crystal & space group & system & method & remark & result \\
\hline
4H-SiC & P63mc & B on C's site next to Si on C's site, in its lowest form at each charge & DD-r2SCAN & not checked against measurements & E(-/0) - E$_{VBM}$ 1.63 eV; shift per unit pressure of the (0/-1) defect level measured from the valence band edge, E$_T$ − E$_V$ 10 meV/GPa; pressure dependence of the (0/-1) level depth below E$_C$, d(E$_C$ − E$_T$)/dP -7 meV/GPa \\
GaAl$_3$P$_4$ & P$\bar{4}$3m & aluminum-site rhodium, alloy with an ordered atomic arrangement & HSE06 hybrid DFT & less sure for a partly filled d or f shell; a charge may not be stable & E(+/2+) - E$_{VBM}$ 0.17 eV; E$_{CBM}$ - E(+/2+) 2.14 eV; E(2-/-) - E$_{VBM}$ 2.28 eV; E$_{CBM}$ - E(2-/-) 0.03 eV \\
In$_3$AlAs$_4$ & P$\bar{4}$3m & aluminum-site palladium, alloy with an ordered atomic arrangement & r2SCAN+rVV10 with HSE06 band edges & spin-orbit coupling matters here, and is left out; less sure for a partly filled d or f shell; a charge may not be stable & E(+/2+) - E$_{VBM}$ 0.04 eV; E$_{CBM}$ - E(+/2+) 1.00 eV \\
HfZrO$_4$ & P2$_1$ & hafnium-site manganese, alloy with an ordered atomic arrangement & HSE06 hybrid DFT & less sure for a partly filled d or f shell; a charge may not be stable; the carriers may be the host's own; the host's gap may be too narrow; this method missed its lab check & E(+/2+) - E$_{VBM}$ 0.31 eV; E$_{CBM}$ - E(+/2+) 5.43 eV \\
bixbyite In2O3 & Ia-3 & N on O's site next to interstitial H, net spin 0 μB at charge +2 and 1 μB at charge +1, in a metastable form at charge +2 & r2SCAN meta-GGA & one charge is never the lowest (negative U); this method missed its lab check & E(+/2+) - E$_{VBM}$ 0.26 eV; E$_{CBM}$ - E(+/2+) 1.41 eV \\
CuAu-I ordered InGaAs$_2$ & - & gallium-site titanium, total magnetic moment 0 μB for q = +1 and 1 μB for q = 0 & r2SCAN meta-GGA & one charge would lose its carrier to a band; this method missed its lab check & E(0/+) - E$_{VBM}$ 0.30 eV; E$_{CBM}$ - E(0/+) 0.00 eV \\
diamond (C) & - & substitutional platinum, total magnetic moment 0 μB for q = +2 and 1 μB for q = +1 & HSE06 hybrid DFT & - & E(+/2+) - E$_{VBM}$ 1.17 eV; E$_{CBM}$ - E(+/2+) 4.12 eV \\
MgZnSe2 & P-4m2 & Sn on Zn's site, an ordered alloy & G0W0 from r2SCAN + r2SCAN+rVV10 relaxation energies & the host's gap may be too narrow; not converged with the cell's size; not checked against measurements & E(+/2+) - E$_{VBM}$ 1.53 eV; E(0/+) - E$_{VBM}$ 1.88 eV \\
an extra Y atom in amorphous silicon oxycarbide with 9% C and no H & - & mean over cells' lowest sites & PBEsol on r2SCAN geometries & not checked against measurements; the glass is a bond-switching model & E(0/+) - E$_{VBM}$ 3.52 eV \\
cubic ZnS & - & zinc-site gadolinium & DD-RSH-CAM & a charge may not be stable; this method missed its lab check; 4f levels left out & E(0/+) - E$_{VBM}$ 4.03 eV; E$_{CBM}$ - E(0/+) 0.07 eV; E(-/0) - E$_{VBM}$ 4.05 eV; E$_{CBM}$ - E(-/0) 0.04 eV \\
ZnTe & - & zinc-site bismuth, lowest-energy configuration for each charge state & r2SCAN meta-GGA & not checked against measurements & E(-/0) - E$_{VBM}$ 1.50 eV; shift per unit pressure of the (0/-1) defect level measured from the valence band edge, E$_T$ − E$_V$ 14 meV/GPa; pressure dependence of the (0/-1) level depth below E$_C$, d(E$_C$ − E$_T$)/dP 87 meV/GPa \\
beta-Si$_3$N$_4$ & - & silicon-site magnesium neighboring hydrogen in an interstitial position, spin state with total moment 1 μB for defect charge 0 and 0 μB for defect charge -1, metastable form of the defect at charge 0 & DD-r2SCAN & - & E(-/0) - E$_{VBM}$ 1.06 eV; E$_{CBM}$ - E(-/0) 5.89 eV \\